{"formula": "second transition state in the aqueous cleavage of the Si-Si bond of Si(OH)2-Si on an edge of a ten-atom cage cut from silicon and capped with H, as on a (100) face (a cluster model of silicon) by water (helped by NH3)", "case": "3 further explicit waters, etchant at 1 mol/L, associative path; at this point: Si-Si breaks", "xc": "ωB97M-V/SMD//B3LYP-D4", "Si-Si Wiberg bond order (bond to the leaving group)": 0.56, "intrinsic atomic orbital charge on the central Si [e]": 1.34, "intrinsic atomic orbital charge on the leaving Si [e]": -0.23}
{"formula": "the first transition state in the aqueous cleavage of the Si-Si bond of SiH2(SiH3)-SiH3 (a cluster model of silicon) by HF2⁻", "case": "1 further explicit water, etchant at 1 mol/L, associative path; at this point: Si-F forms", "xc": "ωB97M-V/SMD//B3LYP-D4", "Si-Si Wiberg bond order (bond to the leaving group)": 1, "intrinsic atomic orbital charge on the central Si [e]": 0.32, "intrinsic atomic orbital charge on the leaving Si [e]": 0.39, "Si-F Wiberg bond order (forming bond)": 0.15}
{"formula": "first intermediate in the aqueous cleavage of the Si-Si bond of Si(OH)3-SiH(SiH3)2 (a cluster model of silicon) by HF", "case": "3 further explicit waters, etchant at 1 mol/L, associative path; at this point: adduct", "xc": "ωB97M-V/SMD//B3LYP-D4", "Si-Si Wiberg bond order (bond to the leaving group)": 0.85, "intrinsic atomic orbital charge on the central Si [e]": 1.59, "intrinsic atomic orbital charge on the leaving Si [e]": -0.09, "Si-F Wiberg bond order (new bond)": 0.45}
{"formula": "first intermediate in the aqueous cleavage of the Si-Si bond of SiH-Si at a corner of a ten-atom cage cut from silicon and capped with H, as on a (111) face (a cluster model of silicon) by OH⁻ with N(CH3)4⁺", "case": "3 further explicit waters, etchant at 1 mol/L, its parts already together, associative path; at this point: adduct", "xc": "ωB97M-V/SMD//B3LYP-D4", "Si-Si Wiberg bond order (bond to the leaving group)": 0.97, "intrinsic atomic orbital charge on the central Si [e]": 0.52, "intrinsic atomic orbital charge on the leaving Si [e]": 0.20, "Si-O Wiberg bond order (new bond)": 0.49}
{"formula": "first intermediate in the aqueous oxidation of the Si-Si bond of SiF3-SiF3 (a cluster model of silicon) by HO2⁻", "case": "3 further explicit waters, etchant at 1 mol/L, multistep oxidation; at this point: adduct", "xc": "ωB97M-V/SMD//B3LYP-D4", "Si-Si Wiberg bond order (bond to the leaving group)": 0.76, "intrinsic atomic orbital charge on the central Si [e]": 1.65, "intrinsic atomic orbital charge on the leaving Si [e]": 1.48, "Si-O Wiberg bond order (new bond)": 0.61}
{"formula": "intermediate along the aqueous H2O2 oxidation pathway of the Si–Si bond in the silicon model cluster SiH2(SiH3)-SiH3", "case": "4 further explicit waters, etchant at 1 mol/L, multistep oxidation; at this point: with the bond whole", "xc": "ωB97M-V/SMD//B3LYP-D4", "Si-Si Wiberg bond order (bond to the leaving group)": 0.94, "intrinsic atomic orbital charge on the central Si [e]": 0.15, "intrinsic atomic orbital charge on the leaving Si [e]": 0.51}
{"formula": "third transition state in the aqueous oxidation of the Si-Si bond of Si(SiH3)F2-SiH3 (a cluster model of silicon) by HO2⁻", "case": "no further explicit waters, etchant at 1 mol/L, multistep oxidation; at this point: Si-O forms, Si-Si breaks and O-O breaks", "xc": "ωB97M-V/SMD//B3LYP-D4", "Si-Si Wiberg bond order (bond to the leaving group)": 0.66, "intrinsic atomic orbital charge on the central Si [e]": 1.04, "intrinsic atomic orbital charge on the leaving Si [e]": 0.66, "Si-O Wiberg bond order (forming bond)": 0.14}
{"formula": "intermediate in the aqueous oxidation of the Si-Si bond of SiF3-SiH2PH2 (a cluster model of phosphorus-doped silicon) by peracetic acid", "case": "3 further explicit waters, etchant at 1 mol/L, multistep oxidation; at this point: adduct", "xc": "ωB97M-V/SMD//B3LYP-D4", "Si-Si Wiberg bond order (bond to the leaving group)": 0.85, "intrinsic atomic orbital charge on the central Si [e]": 1.66, "intrinsic atomic orbital charge on the leaving Si [e]": 0.28, "Si-O Wiberg bond order (new bond)": 0.50}